Calculated properties

[HSE06 on r2SCAN geometries] amorphous form of InGaZnO4, H atom (neighbours Zn at 1.71 Å (which has 3 O), Zn at 1.76 Å (3 O); nearest O at 2.82 and 2.90 Å) at an O vacancy holding one H (charge 0; as H on metal; the missing O was bonded to 1 Ga and 2 Zn; nearest metals Ga at 1.9 Å, Zn at 1.9 Å, Zn at 2.2 Å, Zn at 3.4 Å and Ga at 3.8 Å) (remark: a learned potential made the glass; it may ionize in a larger cell; this form is never the stable one in HSE06): net s spin on the atom (in its PAW sphere) = 0.023 electrons